DFT results

BaSrSn4O6 in Amm2 by DFT-r2SCAN (remark: doubtful: the cell and its end members may not have kept one structure) -> mixing energy relative to BaSn2O3 and SrSn2O3 in the Cmcm structure -2.813 meV per atom